Simulation summary

Within r2SCAN, orthorhombic Dy₃NiSn₃ [Imm2] is found to have a cell volume per atom of 25.2 A^3/atom. Within r2SCAN, tetragonal TiV₂C [P4/nmm] is found to have a cell volume per atom of 12.2 A^3/atom.